Task: estimate the PBEsol ΔSCF on r²SCAN+rVV10 geometries result for a surface Ti atom (bonded to 7 Si, and to N of the adsorbate; 0.1 Å below the adsorbate-free surface's top heavy atom) beside intact adsorbed NH on bare C54-TiSi2(001) (coverage 0.64 per nm²) (remark: its lab check passed, but had no case like this; the thin slab distorts; the surface is metastable, as it has a lower form).
Answer: core-level Ti 2p3/2 binding-energy shift (relative to the substrate's own line) 0.37 eV

Task: estimate the PBEsol ΔSCF on r²SCAN+rVV10 geometries result for a surface Ti atom (bonded to 5 O, and to O of the adsorbate; 0.9 Å below the adsorbate-free surface's top heavy atom; one of 2 alike) beside intact adsorbed W(CO)6 on clean (101) face of TiO2 in the anatase structure (adsorption density 0.86 nm⁻²) (remark: its lab check passed, but had no case like this; less sure, as electrons probably drifted into a level that the hole pulls down; less sure for a transition metal in a compound).
Answer: core-level Ti 2p3/2 binding-energy shift (relative to the substrate's own line) -0.10 eV

Task: estimate the r²SCAN ΔSCF on r²SCAN+rVV10 geometries result for a surface Ti atom (bonded to 5 N, and to Cl of the adsorbate; level with the adsorbate-free surface's top heavy atom; one of 3 alike) beside intact adsorbed InCl3 on clean TiN(100) (adsorption density 0.86 nm⁻²) (remark: its lab check passed, but had no case like this; partly dissociated, with a bond stretched by over 18%).
Answer: core-level Ti 2p3/2 binding-energy shift (relative to the substrate's own line) 0.40 eV, initial-state part of the Ti 2p3/2 shift (relative to the substrate's own line) 0.51 eV and final-state (screening) part of the Ti 2p3/2 shift (relative to the substrate's own line) -0.11 eV

Q: What does RPBE ΔSCF on r²SCAN+rVV10 geometries give for a Ti atom (bonded to 4 O, and to O of the surface) of intact adsorbed Ti(OMe)4 on 0.25 ML O(fcc)/Ir(111)-(2×2) (adsorption density 0.98 nm⁻²) (remark: not checked against measurements; a bond of the surface opens; less sure for a transition metal in a compound)?
A: The core-level Ti 2p3/2 binding-energy shift (relative to Ti bonded to 4 O in gaseous Ti(OMe)4, after adding the adsorbate-free surface's work function) is -1.18 eV.

Q: What does HSE06 ΔSCF on r²SCAN+rVV10 geometries give for a Ti atom (bonded to 4 O, and to N of the surface) of intact adsorbed Ti(OMe)4 on NH2/NH-terminated β-Si3N4(0001) with 6.0 NH2 nm⁻² and 6.0 NH nm⁻² (adsorption density 0.67 nm⁻²) (remark: not checked against measurements; less sure, as electrons probably drifted into a level that the hole pulls down; less sure for a transition metal in a compound)?
A: The core-level Ti 2p3/2 binding-energy shift (relative to Ti bonded to 4 O in gaseous Ti(OMe)4) is -1.30 eV.